Computed values

When the 60 Zn atoms in amorphous GaZnO_x (Ga/Zn = 1/5) (non-defective cell, melt-quench realization 2) is calculated with r²SCAN (remark: not checked against measurements; a learned potential made the glass), the average initial-state chemical shift in Zn 1s binding energy for the 4 sites that are 3-fold coordinated by oxygen, referenced to the mean over all zinc sites is 0.89 eV, the average initial-state chemical shift in Zn 1s binding energy for the 50 sites that are 4-fold coordinated by oxygen, referenced to the mean over all zinc sites is -0.05 eV and the average initial-state chemical shift in Zn 1s binding energy for the 6 sites that are 5-fold coordinated by oxygen, referenced to the mean over all zinc sites is -0.16 eV.

When the 24 Zn atoms in low-density a-InGaZnO$_4$ (ρ = 4.75 g/cm³) (non-defective cell, melt-quench realization 7) is calculated with r²SCAN (remark: not checked against measurements; a learned potential made the glass), the average initial-state chemical shift in Zn 1s binding energy for the 3 sites that are 3-fold coordinated by oxygen, referenced to the mean over all zinc sites is 0.57 eV and the average initial-state chemical shift in Zn 1s binding energy for the 21 sites that are 4-fold coordinated by oxygen, referenced to the mean over all zinc sites is -0.08 eV.

When the 48 Zn atoms in amorphous In-Ga-Zn oxide (In:Ga:Zn = 1:1:4) (defect-free, quenched sample 3) is calculated with r²SCAN (remark: not checked against measurements; a learned potential made the glass), the average initial-state chemical shift in Zn 1s binding energy for the 40 sites that are 4-fold coordinated by oxygen, referenced to the mean over all zinc sites is 0.03 eV and the average initial-state chemical shift in Zn 1s binding energy for the 7 sites that are 5-fold coordinated by oxygen, referenced to the mean over all zinc sites is -0.15 eV.

We ran r²SCAN on the 24 Zn atoms in amorphous In-Ga-Zn-O (In:Ga:Zn = 4:2:3) (non-defective cell, melt-quench realization 3) (remark: not checked against measurements; a learned potential made the glass) and found that its average initial-state chemical shift in Zn 1s binding energy for the 19 sites that are 4-fold coordinated by oxygen, referenced to the mean over all zinc sites is -0.07 eV and its average initial-state chemical shift in Zn 1s binding energy for the 3 sites that are 5-fold coordinated by oxygen, referenced to the mean over all zinc sites is 0.04 eV.

We ran r²SCAN on the 24 Zn atoms in amorphous In-Ga-Zn-O (In:Ga:Zn = 1:3:2) (non-defective cell, melt-quench realization 7) (remark: not checked against measurements; a learned potential made the glass) and found that its average initial-state chemical shift in Zn 1s binding energy for the 21 sites that are 4-fold coordinated by oxygen, referenced to the mean over all zinc sites is 0.01 eV and its average initial-state chemical shift in Zn 1s binding energy for the 3 sites that are 5-fold coordinated by oxygen, referenced to the mean over all zinc sites is -0.09 eV.

When the 28 Zn atoms in amorphous In-Ga-Zn-O (In:Ga:Zn = 2:1:2) (non-defective cell, melt-quench realization 2) is calculated with r²SCAN (remark: not checked against measurements; a learned potential made the glass), the average initial-state chemical shift in Zn 1s binding energy for the 22 sites that are 4-fold coordinated by oxygen, referenced to the mean over all zinc sites is 0.05 eV and the average initial-state chemical shift in Zn 1s binding energy for the 6 sites that are 5-fold coordinated by oxygen, referenced to the mean over all zinc sites is -0.17 eV.

When the 12 Zn atoms in amorphous GaZnO_x (Ga/Zn = 5/1) (non-defective cell, melt-quench realization 1) is calculated with r²SCAN (remark: not checked against measurements; a learned potential made the glass), the average initial-state chemical shift in Zn 1s binding energy for the 7 sites that are 4-fold coordinated by oxygen, referenced to the mean over all zinc sites is -0.06 eV and the average initial-state chemical shift in Zn 1s binding energy for the 5 sites that are 5-fold coordinated by oxygen, referenced to the mean over all zinc sites is 0.08 eV.

When the 48 Zn atoms in amorphous InZnO_x (In/Zn = 1/2) (non-defective cell, melt-quench realization 2) is calculated with r²SCAN (remark: not checked against measurements; a learned potential made the glass), the average initial-state chemical shift in Zn 1s binding energy for the 39 sites that are 4-fold coordinated by oxygen, referenced to the mean over all zinc sites is 0.01 eV and the average initial-state chemical shift in Zn 1s binding energy for the 7 sites that are 5-fold coordinated by oxygen, referenced to the mean over all zinc sites is -0.29 eV.

When the 12 Zn atoms in amorphous In-Ga-Zn-O (In:Ga:Zn = 3:2:1) (non-defective cell, melt-quench realization 2) is calculated with r²SCAN (remark: not checked against measurements; a learned potential made the glass), the average initial-state chemical shift in Zn 1s binding energy for the 8 sites that are 4-fold coordinated by oxygen, referenced to the mean over all zinc sites is 0.13 eV and the average initial-state chemical shift in Zn 1s binding energy for the 4 sites that are 5-fold coordinated by oxygen, referenced to the mean over all zinc sites is -0.25 eV.

When the 14 Zn atoms in amorphous In-Ga-Zn-O (In:Ga:Zn = 2:2:1) (non-defective cell, melt-quench realization 5) is calculated with r²SCAN (remark: not checked against measurements; a learned potential made the glass), the average initial-state chemical shift in Zn 1s binding energy for the 12 sites that are 4-fold coordinated by oxygen, referenced to the mean over all zinc sites is 0.04 eV.

We ran r²SCAN on the 18 Zn atoms in amorphous In-Ga-Zn oxide (In:Ga:Zn = 2:1:1) (defect-free, quenched sample 6) (remark: not checked against measurements; a learned potential made the glass) and found that its average initial-state chemical shift in Zn 1s binding energy for the 13 sites that are 4-fold coordinated by oxygen, referenced to the mean over all zinc sites is 0.01 eV and its average initial-state chemical shift in Zn 1s binding energy for the 4 sites that are 5-fold coordinated by oxygen, referenced to the mean over all zinc sites is -0.16 eV.

We ran r²SCAN on the 36 Zn atoms in amorphous GaZnO_x (Ga/Zn = 1/1) (non-defective cell, melt-quench realization 2) (remark: not checked against measurements; a learned potential made the glass) and found that its average initial-state chemical shift in Zn 1s binding energy for the 30 sites that are 4-fold coordinated by oxygen, referenced to the mean over all zinc sites is 0.00 eV and its average initial-state chemical shift in Zn 1s binding energy for the 5 sites that are 5-fold coordinated by oxygen, referenced to the mean over all zinc sites is -0.16 eV.